DFT results

Crystal & Space group & System & Method & Result \\
\hline
NaGa4 & I4/mmm & (100) surface, 8.4 Å film & r2SCAN meta-GGA & work function Φ 3.93 eV \\
NbSiC$_{2}$ & P3m1 & Nb-site W (site 1 of 2), 1 in 8 & r2SCAN meta-GGA & a 3.208 angstrom; lattice constant c 10.95 angstrom; average distance from the dopant site to its 4 nearest neighbors 2.022 angstrom; volume change per atom -0.730 % \\
ordered W$_{0.75}$Mo$_{0.25}$STe & Pm & neutral interstitial H atom, 24-atom cell, from the pure elements & r2SCAN+D3(BJ) & E$_{f}$ 0.90 eV \\
ordered Sn$_{0.4}$Si$_{0.6}$C & P3m1 & - & SevenNet-0 (machine-learned potential) & elastic constant C$_{44}$ 89.09 GPa \\